Simulation summary

crystal, case, method, remark, minor principal strain imposed on the electrode to fit the film (positive in tension) [%], algebraically larger principal strain of the electrode made commensurate with the film (compression negative) [%]
PbTiO3(001) thin-film capacitor (polar tetragonal P4mm phase) with O-terminated IrO2(110) electrodes at zero bias (short circuit), "11 cation planes thick, ending in PbO, rutile IrO2 strained to fit the film, single domain", r²SCAN+rVV10, not checked against measurements, -3.5, -3.5
wurtzite-phase Al0.86B0.14N(0001) layer between two tantalum (111) contacts held at the same potential, "thickness 8 cation planes, ordered alloy, minority cation in zigzag chains, electrode bcc Ta strained to match the film, single polar domain", r²SCAN+rVV10, not checked against measurements, -0.7, -0.4
a shorted capacitor of wurtzite Al0.86B0.14N (0001) between N-ended TiN(111) electrodes, "8 cation planes thick, ordered alloy with zigzag chains of the rarer cation, rock-salt TiN strained to fit the film, single domain", r²SCAN+rVV10, not checked against measurements, 1.4, 1.7
a shorted capacitor of wurtzite Ga0.67Sc0.33N (0001) between Hf-ended HfN(111) electrodes, "8 cation planes thick, ordered alloy with zigzag chains of the rarer cation, rock-salt HfN strained to fit the film, single domain", r²SCAN+rVV10, not checked against measurements, 3.6, 3.6